Simulation summary

[r²SCAN] orthorhombic Ca2Ru2O7 (Ima2): magnetic moment per atom = 0.00 μB per atom
[r²SCAN] tetragonal Mn4N3 (I4/mmm): magnetic moment per atom = 0.11 μB per atom
[r²SCAN] orthorhombic SrTc2Ge2 (Imma): magnetic moment per atom = 0.00 μB per atom
[r²SCAN] PtGeO4 (Fdd2): magnetic moment per atom = 0.00 μB per atom